Compound  Symmetry  Case  Functional  Remark  Result
tetragonal CuMgBa (101)  P4/nmm, #129  7.8 Å film  vdW-DF-C09  -  density of states within about 0.2 eV of the Fermi level 0.672 states/eV per atom
Y3AsS2  P-3m1  (10-10) surface, 13.6 Å film  r2SCAN+rVV10  -  density of states within about 0.2 eV of the Fermi level 0.373 states/eV per atom
trigonal Hf$_2$S (dihafnium sulfide)  P-3m1, #164  -  r2SCAN meta-GGA  -  density of states within about 0.2 eV of the Fermi level 0.252 states/eV per atom; mean Fermi velocity 5.350 10⁵ m/s
tetragonal AgAuHf (110)  P4/mmm, #123  5.0 Å film  r2SCAN meta-GGA  -  density of states within about 0.2 eV of the Fermi level 0.517 states/eV per atom
triclinic Au$_3$GeSb  P-1, #2  -  PBEsol+D3(BJ)  -  density of states within about 0.2 eV of the Fermi level 0.327 states/eV per atom
Co4Ni5  I4/mmm  (001) surface, 6.9 Å film  HISS  doubtful: the run may have ended in a false, metastable or unconverged electronic or spin state  density of states within about 0.2 eV of the Fermi level 0.159 states/eV per atom; spin polarisation near the Fermi level 54.05 %; largest spin moment on one atom 2.447 μB
monoclinic Zn$_2$Au$_2$Pd$_5$ (001)  C2/m, #12  11.3 Å film  DFT (PBEsol)  -  density of states within about 0.2 eV of the Fermi level 0.620 states/eV per atom
tetragonal ZrY$_2$As$_3$ (110)  I4/mmm, #139  11.3 Å film  r2SCAN meta-GGA  -  density of states within about 0.2 eV of the Fermi level 0.278 states/eV per atom
orthorhombic Al$_4$CuAg$_2$ (010)  Imm2, #44  9.6 Å film  DFT (PBEsol)  doubtful  density of states within about 0.2 eV of the Fermi level 0.391 states/eV per atom
Y3FeAg  P21/m  (010) surface, 5.7 Å film  DFT (PBEsol)  -  density of states within about 0.2 eV of the Fermi level 0.929 states/eV per atom
cubic AlCuGe (110)  F-43m, #216  6.1 Å film  HSE06 hybrid DFT  -  density of states within about 0.2 eV of the Fermi level 0.389 states/eV per atom
monoclinic WTa$_2$Zr$_2$C$_5$  C2/m, #12  -  r2SCAN meta-GGA  -  density of states within about 0.2 eV of the Fermi level 0.321 states/eV per atom
tetragonal AuRu$_2$Sc$_3$  P4/mmm, #123  -  DFT (PBEsol)  -  density of states within about 0.2 eV of the Fermi level 0.398 states/eV per atom; shear modulus (Hill average) 57.81 GPa; Young's modulus (Hill average) 152.8 GPa; elastic constant C11 240.3 GPa; elastic constant C12 103.0 GPa; elastic constant C13 99.91 GPa
Au3Ag  P63/mmc  (0001) surface, 9.6 Å film  r2SCAN meta-GGA  doubtful  density of states within about 0.2 eV of the Fermi level 0.333 states/eV per atom
tetragonal PtNb$_2$ (101)  I4/mcm, #140  8.0 Å film  r2SCAN meta-GGA  -  density of states within about 0.2 eV of the Fermi level 0.905 states/eV per atom
PbZr$_2$C MAX phase  -  -  r2SCAN meta-GGA  -  density of states within about 0.2 eV of the Fermi level 0.396 states/eV per atom